Ni3O8 (R-3, No. 148) / PBEsol (remark: not the ground state) / lowest optical phonon at the zone centre (negative if imaginary): 173.8 cm⁻¹